Calculations on the gas-phase reaction Ni(CO)3(NCMe) → Ni(CO)2(NCMe) + CO (NCMe: acetonitrile) with a collision-limit estimate on r2SCAN-D4//PBE0-D3(BJ) (remark: not checked against measurements) yield a log10 of the upper limit to the high-pressure-limit rate constant (s⁻¹) at 200 °C of 4.5, a log10 of the upper limit to the high-pressure-limit rate constant (s⁻¹) at 300 °C of 6.9 and a log10 of the upper limit to the high-pressure-limit rate constant (s⁻¹) at 400 °C of 8.6. Calculations on a pair of neutral Kr and La atoms in vacuum (lowest electronic state found, relative to the separate atoms) with scalar-relativistic ωB97M-V (remark: not checked against measurements) yield an interaction energy at a separation of 1.4 Å of 62.18 eV, an interaction energy at a separation of 1.5 Å of 44.26 eV, an interaction energy at a separation of 1.6 Å of 31.43 eV, an interaction energy at a separation of 1.8 Å of 15.97 eV, an interaction energy at a separation of 2 Å of 8.127 eV and an interaction energy at a separation of 2.2 Å of 4.089 eV. Calculations on the elementary step SiBr₂I* → SiBr₂* + I* on Si-terminated MoSi₂(10-11) (hexagonal phase) with optB88-vdW//rev-vdW-DF2 (remark: the same calculation in rev-vdW-DF2 missed its lab check; the surface itself rearranges) yield a transition-state energy relative to the adsorbed reactant of 0.10 eV. Calculations on electron-impact cracking of AlBr₃(C₂H₄) gas to AlBr₂(C₂H₄)⁺ + Br + 2e⁻ with ωB97M-V//ωB97X-D3(BJ) (remark: not checked against measurements) yield a thermochemical reaction threshold ΔE(0 K) of 10.66 eV. Calculations on a 6-atom Rh cluster on TiN(111), with a full layer of NH in the places of the next N (lowest heaped or upright form) with r2SCAN+rVV10 (remark: an idealized termination) yield a r_min(Rh-Rh) within the cluster of 2.34 Å, a shortest interatomic distance to N in the surface of 2.11 Å, a cluster net charge from Bader analysis of 0.26 e, a net spin magnetization of the cluster by Hirshfeld partitioning of 5.1 Bohr magnetons and a metal–support adhesion energy of the whole cluster, with the free cluster held in its adsorbed shape (positive if bound) of 3.58 eV. With r²SCAN, we obtain for an In atom (neighbours O at 2.05, 2.06, 2.13, 2.14 and 2.20 Å; nearest metal In at 3.20 Å; 2.44 Å from the defect) at interstitial H (charge +1; as a hydroxyl; nearest metals Ga at 2.3 Å, In at 2.4 Å, Ga at 2.5 Å, Ga at 2.8 Å and In at 3.0 Å) in amorphous In-Ga-Zn oxide (In:Ga:Zn = 2:1:1) (remark: not checked against measurements; a learned potential made the glass; without the cell's charged background, about 0.2 eV higher per unit of positive charge; with the core hole its sign may differ) an initial-state indium 1s core-electron binding energy minus its mean value in the film without defects of -0.17 eV and an initial-state In 1s core-level binding energy shift relative to the same atom in the defect-free structure of 0.56 eV. With ωB97X-D3(BJ), we obtain for the bimolecular gas-phase exchange CrO₂Cl₂ + Al(CH₃)₃ → CrO₂(CH₃)Cl + Al(CH₃)₂Cl a S(TS) − S(separated reactants) at 298 K and 1 bar on the singlet spin surface of -194.5 J/(mol K) and a ZPE correction to the singlet barrier height measured from the isolated reactants of 6.8 kJ/mol. Calculations on the band of the bend of OH bonded to Si (mixed with the Si-O stretch of OH bonded to Si; the lower in wavenumber of 2 such; 2 modes per cell) at the reacting site before the step O-H* + O-HfCl3* → (O)2HfCl2* + HCl (earlier: HfCl4 binds at O-H and loses Cl as HCl) on amorphous SiO₂ with 4.1 OH/nm² (1.5 nm² cell) with r2SCAN+rVV10 (remark: not checked against measurements; one small patch, and a learned potential made the glass) yield an infrared band strength per cell for out-of-plane polarisation of 16 km/mol.